Relaxed structures from a DFT study of interstitial Zn near the interface of amorphous HfO2 on amorphous In3GaZn2O8

They can include metastable forms and reference structures, such as a clean host or a free molecule. Learned potentials proposed many of the starting structures, and made any amorphous part.

A periodic cell (Ga10Hf40In30O160Zn21, charge +2), relaxed in r2SCAN:
261
Lattice="11 0 0 0 11 0 0 0 26.6804" pbc="T T T"
O 4.35 5.774 0.339
In 1.676 9.267 0.259
O 5.005 0.096 0.505
Ga 0.821 4.111 0.72
O 3.428 8.286 0.717
In 9.632 1.863 0.945
O 10.453 5.443 0.863
Zn 4.965 1.956 1.065
O 0.291 7.821 1.145
O 7.009 5.418 1.382
O 7.418 9.669 1.439
Zn 6.897 7.498 1.535
In 9.598 9.425 1.78
In 1.835 0.989 1.936
O 0.551 2.66 1.92
O 1.923 5.104 1.925
In 4.782 9.557 1.886
O 0.659 10.251 1.876
Zn 7.169 0.54 1.988
In 3.642 6.57 2.105
O 8.762 7.439 2.181
Zn 5.87 4.219 2.329
In 8.851 5.222 2.31
O 3.495 2.225 2.394
O 6.39 2.387 2.424
Ga 0.702 6.466 2.389
O 9.178 0.442 2.465
O 9.1 3.19 2.774
O 5.345 7.715 2.854
O 3.071 10.459 2.923
Zn 2.987 3.876 3.268
O 2.064 7.383 3.269
O 5.71 10.879 3.335
O 4.582 5.076 3.434
O 10.535 5.787 3.644
In 1.494 9.294 3.692
Zn 4.135 0.947 3.799
Zn 7.634 2.432 3.921
O 10.28 9.164 3.936
In 10.975 3.438 3.993
O 0.655 1.298 4.278
O 7.855 5.648 4.261
In 9.2 7.379 4.363
In 9.884 0.2 4.477
In 5.713 6.563 4.696
O 1.849 3.987 4.782
O 7.907 0.682 4.945
O 7.258 8.21 5.038
In 6.421 10.098 5.068
O 3.469 1.367 5.502
O 6.999 3.103 5.67
O 9.752 3.603 5.653
O 3.788 6.915 5.668
Ga 8.071 4.634 5.845
O 1.813 9.34 5.759
In 1.503 1.054 6.217
In 2.571 5.262 6.248
O 4.689 9.749 6.235
O 6.336 5.554 6.406
O 9.806 7.842 6.474
Ga 3.321 8.483 6.505
O 10.539 10.993 6.506
Zn 7.995 8.606 6.804
Ga 4.233 0.436 6.912
In 7.606 1.431 6.937
Zn 5.48 3.61 6.892
Zn 0.265 9.146 6.92
O 7.297 10.314 7.202
O 5.566 1.558 7.438
O 3.823 4.278 7.535
O 8.785 5.141 7.518
O 0.928 5.531 7.469
In 10.579 3.863 7.67
O 2.711 0.256 7.892
O 0.842 2.178 7.911
Ga 9.372 6.779 7.947
O 9.046 2.245 8.115
Zn 6.442 6.047 8.249
O 2.861 8.078 8.246
O 7.69 7.611 8.474
In 10.319 0.532 8.583
O 6.344 4.04 8.82
O 0.465 9.693 8.801
Zn 1.529 6.699 8.982
O 10.491 6.953 9.339
In 6.99 9.782 9.255
Zn 2.127 1.911 9.357
Zn 5.406 1.308 9.463
In 2.613 9.758 9.53
In 4.35 4.457 9.596
O 4.925 10.371 9.644
O 7.269 1.056 9.747
O 9.059 9.995 9.737
In 8.026 3.32 9.768
O 10.046 4.196 9.807
O 3.976 2.436 9.879
O 5.394 6.434 9.888
O 2.703 5.665 10.239
Ga 10.519 8.773 10.262
O 10.46 1.175 10.527
O 2.304 0.43 10.726
O 1.355 8.044 10.685
Ga 9.806 5.863 10.818
In 3.816 7.193 11.129
O 1.664 2.96 11.174
O 8.019 5.219 11.192
In 7.026 7.022 11.248
O 6.59 9.035 11.207
In 8.596 0.541 11.311
O 9.164 7.636 11.322
In 10.623 3.009 11.611
Ga 5.112 10.115 11.633
O 3.518 9.133 11.65
O 8.491 2.655 11.761
Zn 0.797 0.364 11.896
In 3.551 1.91 11.932
O 4.074 4.064 12.07
In 2.044 4.782 12.108
O 10.81 9.675 12.068
O 5.418 0.886 12.248
O 10.887 5.213 12.185
O 5.358 6.745 12.613
In 1.379 8.339 12.781
Zn 8.056 4.15 12.935
In 9.166 8.771 13.128
O 8.063 10.634 13.057
O 10.796 1.489 13.161
O 2.583 6.569 13.19
Ga 4.963 5.063 13.297
O 2.578 0.957 13.542
O 5.211 9.842 13.691
O 6.396 4.074 13.809
O 10.732 7.488 13.864
O 1.238 3.904 13.951
O 7.718 7.576 13.95
Zn 5.885 8.047 14.046
Hf 6.358 0.425 14.237
Zn 3.375 10.354 14.346
O 9.219 4.563 14.411
Hf 10.992 5.573 14.387
Zn 9.79 0.701 14.72
Hf 1.185 2.016 14.702
O 2.248 8.75 14.683
O 4.303 5.27 15.023
O 5.192 1.924 15.101
O 8.075 0.455 15.396
Hf 3.143 6.978 15.364
O 0.489 10.923 15.372
Zn 8.275 6.691 15.544
O 10.446 2.412 15.681
O 4.902 7.963 15.697
Hf 5.818 3.887 15.791
O 1.493 5.897 15.841
O 2.47 2.367 16.224
O 9.998 5.949 16.248
O 5.858 10.755 16.177
O 3.116 10.71 16.288
O 7.485 2.806 16.388
Hf 9.263 3.856 16.44
O 6.942 5.454 16.383
Hf 1.366 9.723 16.671
Hf 4.338 1.192 16.855
O 7.661 7.96 17.003
Hf 5.828 8.941 17.215
Hf 7.796 0.923 17.329
O 2.519 7.82 17.293
O 4.652 3.41 17.36
O 10.812 8.286 17.362
O 0.144 4.113 17.594
O 9.493 10.688 17.647
Hf 0.646 6.413 17.657
Hf 2.029 3.314 17.907
O 9.248 2.082 18.247
O 8.63 4.649 18.221
O 5.95 1.274 18.313
Hf 9.052 8.809 18.316
Hf 7.076 6.018 18.351
O 5.326 7.392 18.436
O 4.5 9.912 18.527
O 7.239 10.027 18.523
O 1.3 10.663 18.47
O 3.365 1.874 18.672
O 2.195 5.181 18.713
O 0.9 2.133 19.12
Hf 10.493 0.562 19.222
Hf 3.602 8.149 19.347
Hf 5.24 2.994 19.436
Hf 10.057 3.677 19.433
O 5.996 4.811 19.364
O 10.685 5.872 19.503
O 8.352 7.194 19.476
O 1.487 7.716 19.727
O 10.021 9.482 19.985
Hf 5.923 10.716 20.041
Hf 2.515 0.66 20.079
O 6.834 2.419 20.496
Hf 1.538 5.774 20.622
O 3.631 6.59 20.644
O 4.528 1.045 20.722
O 9.83 1.939 20.704
O 2.734 9.694 20.721
O 8.734 4.504 20.751
O 5.118 9.057 20.919
O 0.649 0.179 20.999
O 0.502 3.988 21.031
O 4.289 3.688 21.131
Hf 9.305 6.357 21.127
Hf 0.71 9.071 21.172
O 7.364 10.686 21.386
O 2.311 1.919 21.704
O 0.115 6.983 21.878
Hf 7.489 3.467 21.975
Hf 0.334 2.135 22.056
O 8.032 7.619 22.085
Hf 4.418 5.493 22.186
O 6.428 5.197 22.379
O 2.281 5.62 22.518
Hf 4.151 2.157 22.64
Hf 3.923 9.143 22.571
Hf 8.203 9.53 22.658
O 1.972 8.576 22.811
O 10.215 9.406 22.792
O 4.206 0.042 23.106
O 8.873 5.385 23.102
O 6.192 2.357 23.259
O 8.891 2.602 23.279
O 4.791 7.364 23.267
O 4.053 4.067 23.621
O 0.614 0.66 23.719
O 0.441 3.234 23.798
Hf 7.272 6.585 23.786
Hf 1.395 6.868 23.771
O 7.247 8.641 24.261
O 8.606 10.906 24.281
O 3.209 1.846 24.549
Hf 9.734 4.175 24.504
Hf 7.51 1.712 24.682
Hf 10.511 10.258 24.671
O 10.964 5.898 24.839
O 6.135 0.181 24.933
O 3.751 9.205 24.851
O 5.776 5.82 24.995
O 2.813 6.306 25.054
Hf 4.119 0.128 25.242
O 0.587 8.489 25.224
Hf 1.179 1.897 25.256
O 8.059 3.516 25.497
O 8.422 6.334 25.518
Hf 3.848 4.347 25.584
Hf 4.498 7.393 25.568
Hf 7.294 9.855 26.037
O 10.814 0.587 26.188
O 10.612 3.151 26.192
Hf 10.12 7.095 26.231
O 9.29 9.1 26.233
O 5.303 3.204 26.344
O 2.172 3.51 26.283
Zn 6.78 4.719 26.282
O 2.352 0.311 26.484
O 6.008 8.316 26.605
O 7.908 0.974 26.67

A periodic cell (Ga10Hf40In30O160Zn21, charge +2), relaxed in r2SCAN:
261
Lattice="11 0 0 0 11 0 0 0 26.6804" pbc="T T T"
O 7.911 0.949 0.014
In 1.716 9.223 0.232
O 4.336 5.715 0.337
O 5.026 0.048 0.511
O 3.455 8.236 0.73
Ga 0.859 4.046 0.778
In 9.652 1.819 0.949
Zn 5.054 1.916 1.035
O 10.552 5.39 0.956
O 0.396 7.796 1.149
O 6.992 5.306 1.441
Zn 6.918 7.399 1.42
O 7.458 9.621 1.449
O 8.864 7.32 1.623
In 9.619 9.387 1.796
In 1.94 0.943 1.852
In 4.853 9.487 1.886
O 0.701 10.234 1.894
O 0.583 2.57 1.962
Zn 7.222 0.458 2.073
O 1.936 4.996 2.066
In 3.667 6.492 2.117
In 8.874 5.252 2.337
O 3.554 2.2 2.368
Zn 5.899 4.126 2.449
Ga 0.727 6.435 2.402
O 9.232 0.414 2.502
O 6.382 2.282 2.507
O 9.115 3.193 2.782
O 5.399 7.616 2.782
O 3.143 10.442 2.909
Zn 3.019 3.79 3.332
O 2.116 7.317 3.295
O 5.815 10.723 3.395
O 4.585 5.015 3.497
In 1.553 9.251 3.637
Zn 4.316 0.908 3.71
O 10.53 5.878 3.7
O 10.267 9.086 3.905
Zn 7.703 2.365 3.95
In 10.946 3.416 3.978
O 7.901 5.642 4.261
In 9.968 0.144 4.519
O 0.636 1.365 4.467
In 5.811 6.569 4.651
In 9.266 7.365 4.662
O 1.884 3.8 4.944
O 7.993 0.656 4.99
O 7.323 8.103 4.985
In 6.571 9.962 5.155
O 3.769 1.521 5.404
O 7.046 3.069 5.673
O 9.796 3.714 5.672
O 3.899 6.907 5.683
O 1.873 9.213 5.67
Ga 8.061 4.627 5.857
In 1.847 1.823 6.116
In 2.647 5.326 6.235
O 4.715 9.767 6.222
O 6.281 5.469 6.365
Ga 3.392 8.484 6.46
O 9.863 7.962 6.646
O 10.333 10.837 6.609
Ga 4.279 0.453 6.851
Zn 5.464 3.557 6.854
In 7.623 1.43 6.981
Zn 0.615 9.241 7.049
O 7.257 10.296 7.175
Zn 8.998 9.576 7.296
O 1.006 5.617 7.419
O 5.589 1.564 7.475
O 3.752 4.141 7.498
O 8.753 5.266 7.498
In 10.573 4.066 7.67
O 2.703 0.471 7.764
O 0.864 2.369 7.902
Ga 9.107 6.963 8.021
O 9.055 2.339 8.123
Zn 6.288 6.09 8.152
O 2.791 8.168 8.182
In 10.509 0.738 8.542
O 7.482 7.564 8.722
O 6.301 4.071 8.8
O 0.598 9.86 8.882
Zn 1.487 6.745 8.973
In 6.886 9.717 9.186
Zn 2.19 1.967 9.337
O 10.425 7.002 9.286
O 9.095 9.849 9.332
Zn 5.425 1.327 9.474
In 2.694 9.841 9.512
In 4.295 4.47 9.566
O 4.859 10.385 9.611
O 7.266 0.908 9.652
In 8.041 3.492 9.709
O 10.074 4.274 9.795
O 5.242 6.446 9.817
O 4.008 2.458 9.914
O 2.634 5.653 10.214
Ga 10.536 8.814 10.21
O 10.381 1.155 10.528
O 2.297 0.491 10.71
O 1.318 8.01 10.677
Ga 9.813 5.947 10.813
In 6.985 7.069 11.012
O 1.627 2.974 11.15
O 8.013 5.282 11.15
In 3.735 7.183 11.156
O 6.587 9.097 11.194
In 8.498 0.613 11.27
O 9.133 7.701 11.293
In 10.589 3.032 11.593
O 3.489 9.157 11.614
Ga 5.091 10.13 11.64
O 8.438 2.72 11.672
Zn 0.781 0.393 11.875
In 3.545 1.941 11.952
O 10.777 9.707 12.006
O 4.034 4.092 12.081
In 2.006 4.791 12.103
O 5.418 0.907 12.217
O 10.852 5.238 12.182
O 5.394 6.764 12.54
In 1.335 8.361 12.764
Zn 8.03 4.214 12.895
O 8.06 10.698 13.023
O 10.767 1.52 13.137
O 2.588 6.601 13.145
In 9.129 8.801 13.093
Ga 4.967 5.105 13.268
O 2.546 0.973 13.531
O 5.182 9.863 13.672
O 6.377 4.08 13.78
O 10.702 7.509 13.838
O 1.202 3.923 13.943
O 7.716 7.688 14.039
Zn 5.865 8.052 13.999
Hf 6.338 0.437 14.243
Zn 3.346 10.372 14.348
O 9.191 4.572 14.389
Hf 10.956 5.593 14.38
Zn 9.759 0.709 14.694
Hf 1.15 2.031 14.701
O 2.221 8.765 14.659
O 4.301 5.306 14.997
O 5.163 1.93 15.078
O 8.055 0.424 15.393
Hf 3.124 7.006 15.355
O 0.464 10.937 15.356
Zn 8.265 6.727 15.565
O 10.406 2.416 15.666
O 4.885 7.988 15.669
Hf 5.799 3.9 15.768
O 1.469 5.922 15.818
O 2.439 2.384 16.217
O 9.976 5.956 16.239
O 5.826 10.767 16.172
O 3.085 10.726 16.285
O 7.461 2.797 16.361
Hf 9.227 3.868 16.426
O 6.94 5.448 16.371
Hf 1.335 9.738 16.673
Hf 4.318 1.206 16.852
O 7.628 7.95 17.039
Hf 5.801 8.942 17.209
Hf 7.777 0.922 17.327
O 4.645 3.406 17.339
O 2.49 7.837 17.273
O 10.786 8.29 17.367
O 0.121 4.118 17.579
Hf 0.632 6.419 17.653
O 9.473 10.689 17.654
Hf 2.002 3.321 17.909
O 9.219 2.085 18.248
O 8.61 4.652 18.212
O 5.931 1.277 18.311
Hf 7.059 6.025 18.346
Hf 9.03 8.812 18.332
O 5.291 7.39 18.42
O 4.478 9.913 18.523
O 7.215 10.035 18.519
O 1.274 10.675 18.468
O 3.344 1.883 18.67
O 2.172 5.189 18.707
O 0.872 2.143 19.12
Hf 10.468 0.567 19.231
Hf 5.228 2.999 19.435
Hf 10.037 3.683 19.428
O 5.97 4.817 19.35
Hf 3.588 8.154 19.361
O 10.666 5.875 19.498
O 8.329 7.192 19.486
O 1.473 7.721 19.731
O 10.001 9.485 19.995
Hf 5.897 10.708 20.042
Hf 2.491 0.668 20.084
O 6.811 2.421 20.505
Hf 1.519 5.781 20.634
O 4.505 1.039 20.722
O 9.806 1.948 20.71
O 8.706 4.503 20.738
O 3.613 6.586 20.65
O 2.708 9.704 20.732
O 5.079 9.041 20.907
O 0.625 0.186 21.001
O 0.479 3.994 21.033
O 4.272 3.686 21.129
Hf 9.287 6.35 21.131
Hf 0.694 9.072 21.187
O 7.327 10.658 21.397
O 2.291 1.922 21.712
O 0.095 6.978 21.882
Hf 7.489 3.46 21.988
Hf 0.309 2.145 22.068
O 8.021 7.609 22.097
Hf 4.397 5.488 22.195
O 6.412 5.184 22.391
O 2.259 5.627 22.529
Hf 4.143 2.148 22.636
Hf 3.899 9.124 22.58
Hf 8.195 9.521 22.672
O 1.954 8.556 22.821
O 10.209 9.402 22.796
O 4.197 0.024 23.107
O 8.868 5.365 23.097
O 6.186 2.348 23.265
O 8.883 2.602 23.298
O 4.789 7.356 23.276
O 4.034 4.055 23.614
O 0.601 0.665 23.716
O 0.431 3.246 23.815
Hf 7.269 6.563 23.798
Hf 1.349 6.851 23.814
O 7.271 8.62 24.281
O 8.605 10.904 24.287
Hf 9.724 4.197 24.55
O 3.213 1.838 24.553
Hf 7.507 1.71 24.695
Hf 10.512 10.242 24.68
O 6.141 0.167 24.933
O 10.937 5.896 24.92
O 3.738 9.188 24.861
O 5.766 5.794 25.009
O 2.8 6.287 25.057
Hf 4.132 0.112 25.236
Hf 1.172 1.899 25.244
O 0.583 8.484 25.235
O 8.072 3.488 25.537
O 8.408 6.247 25.521
Hf 3.864 4.297 25.584
Hf 4.48 7.364 25.572
Hf 7.305 9.853 26.049
O 10.838 0.574 26.195
O 10.628 3.132 26.223
O 9.309 9.124 26.217
O 5.335 3.139 26.291
O 2.198 3.469 26.324
Zn 6.78 4.694 26.306
Hf 10.042 7.097 26.356
O 2.372 0.278 26.47
O 6.003 8.31 26.587

A periodic cell (Ga10Hf40In30O160Zn21, charge +2), relaxed in r2SCAN:
261
Lattice="11 0 0 0 11 0 0 0 26.6804" pbc="T T T"
In 1.707 9.249 0.248
O 4.359 5.751 0.339
O 5.034 0.056 0.51
Ga 0.836 4.094 0.717
O 3.449 8.261 0.733
In 9.639 1.844 0.928
O 10.471 5.43 0.872
Zn 4.996 1.919 1.059
O 0.31 7.804 1.15
O 7.011 5.374 1.385
O 7.436 9.649 1.445
Zn 6.906 7.452 1.512
In 9.623 9.412 1.762
In 1.865 0.971 1.942
O 0.571 2.641 1.914
O 1.931 5.078 1.936
In 4.821 9.525 1.905
O 0.69 10.234 1.863
Zn 7.192 0.497 2.042
In 3.655 6.54 2.11
O 8.767 7.415 2.166
In 8.861 5.199 2.301
O 3.53 2.191 2.403
Zn 5.888 4.175 2.354
Ga 0.708 6.444 2.395
O 9.207 0.426 2.452
O 6.393 2.334 2.452
O 9.112 3.167 2.759
O 5.375 7.672 2.864
O 3.107 10.435 2.917
Zn 2.998 3.835 3.262
O 2.076 7.347 3.285
O 4.586 5.041 3.443
O 5.76 10.785 3.406
O 10.535 5.776 3.659
In 1.517 9.272 3.664
Zn 4.199 0.899 3.802
Zn 7.665 2.407 3.93
O 10.291 9.153 3.902
In 10.983 3.405 3.966
O 7.846 5.607 4.233
O 0.694 1.28 4.253
In 9.179 7.384 4.335
In 9.917 0.185 4.461
In 5.732 6.527 4.695
O 1.849 3.963 4.78
O 7.942 0.651 4.923
In 6.517 10.001 5.146
O 7.308 8.1 5.185
O 3.507 1.355 5.492
O 9.739 3.523 5.624
O 7.006 3.062 5.674
O 3.798 6.903 5.668
O 1.855 9.349 5.724
Ga 8.054 4.615 5.825
In 1.539 1.063 6.199
In 2.594 5.253 6.2
O 4.728 9.718 6.267
O 6.314 5.484 6.395
O 9.91 7.877 6.406
O 10.575 0.032 6.491
Ga 3.341 8.48 6.496
Ga 4.244 0.407 6.905
In 7.596 1.361 6.909
Zn 5.467 3.576 6.898
Zn 0.323 9.224 6.897
Zn 8.071 8.344 7.04
O 7.422 10.223 7.176
O 5.575 1.521 7.45
O 8.862 5.27 7.394
O 0.838 5.531 7.368
O 3.771 4.243 7.519
Ga 10.224 6.467 7.52
In 10.478 3.676 7.646
O 2.717 0.237 7.879
O 0.86 2.154 7.906
O 8.998 2.184 8.122
Zn 6.482 6.042 8.219
O 2.823 8.081 8.22
In 10.291 0.483 8.587
O 7.373 7.705 8.694
O 6.343 4.047 8.78
O 0.466 9.692 8.789
Zn 1.58 6.785 9.104
In 6.937 9.787 9.237
O 10.514 6.953 9.252
Zn 2.112 1.906 9.377
Zn 5.378 1.301 9.479
In 2.629 9.759 9.542
In 4.323 4.459 9.579
O 10.014 4.169 9.733
O 9.039 10.006 9.726
O 4.893 10.373 9.656
O 7.239 1.065 9.765
In 7.975 3.299 9.789
O 3.962 2.445 9.879
O 5.285 6.374 9.866
Ga 10.482 8.761 10.222
O 2.662 5.652 10.253
O 10.445 1.188 10.51
O 2.297 0.427 10.732
Ga 9.789 5.854 10.711
O 1.33 8.086 10.685
In 7.027 7.068 10.979
O 7.999 5.234 11.127
O 1.65 2.952 11.172
In 3.827 7.149 11.215
In 8.583 0.538 11.308
O 9.183 7.625 11.258
O 6.61 9.078 11.253
In 10.605 3.016 11.601
O 3.515 9.116 11.647
Ga 5.105 10.112 11.654
O 8.482 2.669 11.763
Zn 0.774 0.365 11.88
In 3.544 1.916 11.945
O 4.06 4.072 12.077
In 2.025 4.771 12.119
O 10.854 5.203 12.124
O 10.781 9.682 12.056
O 5.403 0.891 12.252
O 5.457 6.727 12.576
In 1.363 8.36 12.776
Zn 8.047 4.214 12.897
O 10.787 1.491 13.148
O 2.615 6.589 13.148
In 9.141 8.755 13.077
O 8.082 10.67 13.075
Ga 5.003 5.067 13.275
O 2.567 0.959 13.548
O 5.202 9.843 13.695
O 6.404 4.044 13.801
O 10.729 7.474 13.822
O 1.207 3.906 13.939
O 7.748 7.657 14.047
Zn 5.902 8.04 14.005
Hf 6.355 0.422 14.244
O 9.2 4.572 14.399
Hf 10.967 5.572 14.368
Zn 3.371 10.358 14.351
Zn 9.763 0.684 14.682
Hf 1.161 2.006 14.702
O 2.239 8.75 14.677
O 4.316 5.28 14.998
O 5.186 1.92 15.102
O 8.066 0.443 15.415
Hf 3.151 6.984 15.354
O 0.477 10.928 15.37
Zn 8.289 6.702 15.573
O 10.418 2.406 15.665
O 4.912 7.963 15.676
Hf 5.814 3.886 15.783
O 1.488 5.909 15.81
O 2.455 2.364 16.216
O 10.004 5.941 16.242
O 5.842 10.748 16.177
O 3.105 10.708 16.291
O 7.476 2.801 16.395
Hf 9.25 3.854 16.43
O 6.95 5.443 16.382
Hf 1.355 9.722 16.667
Hf 4.336 1.186 16.852
O 7.654 7.939 17.041
Hf 5.827 8.929 17.206
Hf 7.798 0.919 17.337
O 2.52 7.813 17.284
O 4.644 3.406 17.353
O 10.81 8.276 17.363
O 0.148 4.106 17.582
Hf 0.651 6.401 17.641
O 9.497 10.679 17.657
Hf 2.034 3.307 17.904
O 9.252 2.077 18.249
O 8.636 4.646 18.22
O 5.946 1.267 18.312
Hf 9.054 8.803 18.328
Hf 7.08 6.014 18.351
O 5.317 7.379 18.425
O 4.501 9.899 18.527
O 7.24 10.024 18.521
O 1.3 10.655 18.471
O 3.366 1.866 18.67
O 2.198 5.179 18.702
O 0.902 2.128 19.118
Hf 10.497 0.557 19.225
Hf 3.602 8.14 19.34
Hf 5.243 2.987 19.43
Hf 10.065 3.672 19.426
O 5.996 4.804 19.361
O 10.691 5.865 19.498
O 8.354 7.183 19.489
O 1.492 7.712 19.728
O 10.024 9.472 19.995
Hf 5.925 10.703 20.039
Hf 2.519 0.651 20.078
O 6.838 2.41 20.492
Hf 1.544 5.767 20.616
O 3.636 6.58 20.642
O 4.531 1.033 20.723
O 9.835 1.934 20.705
O 2.74 9.687 20.724
O 8.743 4.493 20.752
O 5.122 9.043 20.918
O 0.654 0.172 21
O 0.51 3.98 21.028
O 4.295 3.676 21.129
Hf 9.313 6.346 21.127
Hf 0.717 9.062 21.173
O 7.364 10.671 21.389
O 2.318 1.909 21.704
O 0.124 6.972 21.878
Hf 7.497 3.454 21.971
Hf 0.341 2.129 22.053
O 8.041 7.606 22.092
Hf 4.426 5.481 22.18
O 6.437 5.185 22.38
O 2.29 5.607 22.514
Hf 4.16 2.143 22.637
Hf 3.931 9.128 22.568
Hf 8.208 9.518 22.661
O 1.98 8.563 22.814
O 10.222 9.393 22.795
O 4.212 0.024 23.109
O 8.882 5.375 23.107
O 6.202 2.343 23.257
O 8.9 2.59 23.278
O 4.798 7.351 23.271
O 4.063 4.055 23.617
O 0.625 0.647 23.718
O 0.453 3.222 23.798
Hf 7.282 6.573 23.79
Hf 1.406 6.852 23.769
O 7.256 8.63 24.267
O 8.617 10.894 24.281
O 3.223 1.834 24.549
Hf 9.745 4.16 24.503
Hf 7.521 1.698 24.68
Hf 10.522 10.245 24.668
O 10.975 5.884 24.842
O 6.144 0.168 24.929
O 3.755 9.189 24.864
O 5.787 5.802 24.998
O 2.824 6.289 25.055
Hf 4.132 0.113 25.242
O 0.599 8.476 25.227
Hf 1.194 1.883 25.253
O 8.075 3.497 25.501
O 8.434 6.321 25.527
Hf 3.863 4.326 25.581
Hf 4.507 7.374 25.572
Hf 7.299 9.848 26.045
O 10.829 0.573 26.186
O 10.625 3.139 26.191
Hf 10.134 7.082 26.233
O 9.301 9.087 26.233
O 5.314 3.175 26.342
O 2.186 3.497 26.282
Zn 6.785 4.691 26.28
O 2.372 0.302 26.485
O 6.022 8.293 26.611
O 7.914 0.955 26.667
